## In2AlPAs2 (Cm), (010) surface, 4.2 Å film
RPBE+D3 results
remark: doubtful: it includes the strain energy of another functional's geometry
surface energy per unit area: 0.6 J m-2

## Pd2GeSi (Pmc21), (010) surface, 18.8 Å film
MACE-MPA-0 (machine-learned potential) results
surface energy per unit area: 1.4 J m-2

## Ni2Mn2Co2CuFe (P4mm)
GGA-PBE results
magnetic moment per atom: 1.6 μB/atom

## Al2CuIr (Pmmm), aluminum-site silicon (Si_Al), 25% Si doping, -3% biaxial strain in the (100) plane
GGA-PBEsol results
electronic density of states near the Fermi level (within about 0.4 eV): 0.360 states/eV per atom

## ordered Sn0.0625Ge0.8125Si0.125 (P3m1), neutral tin vacancy defect (Vac_Sn), calculated in a cell of 64 atoms
GGA-PBE results
remark: doubtful: the moment doesn't fit the electron count, so bands are partly filled on this k-mesh
net μ_spin per cell: 1.633 μ_B
max. atomic spin moment ms: 0.132 μ_B

## Ru5Si3 (Pbam), (100) surface, 13.0 Å film
BLYP results
workfunction: 4.0 eV

## Ti6SeS5 (P-6m2)
GGA-PBEsol results
lattice parameter along the a axis: 3.231 Å
length of lattice vector c: 19.42 Å

## α-Ga2O3(0001) surface, 4.5 Å thick
optB86b-vdW results
calculated min. direct gap: 2.381 eV
experiment: bulk Ga2O3 (corundum, R-3c): smallest direct gap 5.32 eV

## Si5C3Ge2 (Cm), neutral silicon-on-carbon antisite (Si_C) (site 1 of 3), calculated in a cell of 30 atoms
GGA-PBE results
mean outward relaxation of the nearest neighbours around the defect: 0.301 Å
largest host-atom relaxation distance: 0.424 Å

## TiTaSi4 (F222)
GGA-PBE results
V/N: 14 A^3/atom

## ordered Hf0.5Zr0.25Ti0.25NBr (Fmm2), atomically thin sheet, 2-layer stack
HSEsol results
calculated min. direct gap: 2.247 eV

## rhombohedral Bi2Se3 (R-3m), atomically thin sheet, thickness 1 layer
PBE+D3 results
electron affinity χ: 5.1 eV

## pyrochroite H2MnO2 (P-3m1)
rev-vdW-DF2 results
remark: not the ground state
lattice parameter along the a axis: 3.324 Å
length of lattice vector c: 4.617 Å
density ρ: 3.343 g cm⁻³
average distance from each atom to its closest neighbor: 1.223 Å
average interlayer spacing: 4.617 Å
experiment: a = 3.33 Å (CdI2 type (C6)), density 3.258 g/cm³

## ordered In0.5Ga0.5Se (Cm), atomically thin sheet, 2-layer stack
PBE+D3(BJ) results
cleaving energy: 0.3 J m-2

## CrWMo2As4I4, sheet
DFT-LDA results
remark: doubtful: the cell and its end members may not have kept one structure
enthalpy of mixing from the two-dimensional end members WMoAs2I2 and CrMoAs2I2 of the same structure type: 7.026 meV per atom

## ordered In0.25Ga0.25Al0.5N (Pm), neutral nitrogen vacancy defect (Vac_N) (site 3 of 4), calculated in a cell of 32 atoms
GGA-PBE results
remark: doubtful
net μ_spin per cell: 0.260 μ_B
max. atomic spin moment ms: 0.082 μ_B

## Ni2Sc (Fd-3m)
GGA-PBEsol results
electronic density of states near the Fermi level (within about 0.4 eV): 0.806 states/eV per atom

## ordered TiPtGe0.5Si0.5 (R3m)
PET-MAD-S 1.6 (machine-learned potential) results
heat of formation: -1.0 eV atom⁻¹

## AuAgSSe(11-20) surface (R3m), 8.0 Å thick
rSCAN results
workfunction: 6.0 eV

## W2TaMo (Ama2)
EAM (force field) results
K0: 269 GPa

## Bi2Tl(11-20) surface (P6/mmm), 8.6 Å thick
r²SCAN results
remark: doubtful: it includes the strain energy of another functional's geometry
surface energy per unit area: 0.3 J m-2

## TiSiC2 (P63mc), (11-20) surface, 6.4 Å film
GGA-PBE results
ionization potential (IP): 4.5 eV

## GaPO4(100) surface (I-4), 9.9 Å thick
SCAN results
electron affinity χ: 5.2 eV

## NiFeB(010) surface (Ima2), 7.5 Å thick
vdW-DF-cx results
workfunction: 3.7 eV